Computed values

1. LuHCl (P4/nmm): r²SCAN+rVV10, for the best-conducting or the mean polarisation photon energy at which the interband ε$_2$ reaches 1 for the best-conducting or the mean polarization 1.44 eV, lowest plasmon energy for the electric field along the most conductive direction or averaged over directions 1.24 eV
2. PdP2 (C2/c): DFT (r2SCAN) magnetic moment 0.00 Bohr magnetons per atom
3. wurtzite magnesium monosulfide (P6$_3$mc): r²SCAN+rVV10 hole effective mass in the heaviest direction 3.27 m_e, VB1–VB2 splitting at the VBM 0.12 eV, minimum interband spacing to the next-higher band over near-edge electron states 1.20 eV, minimum VB1–VB2 splitting over states near the VBM 0.03 eV
4. GaAl$_2$AsSe$_3$ (Cm), gap: HSE06, wavelength: 589, thickness: 500: HSE06 (with r²SCAN's spin-orbit coupling added) computed SOC-corrected band gap 1.73 eV, computed offset of the smallest direct gap above the band gap in the presence of spin-orbit interaction 0.20 eV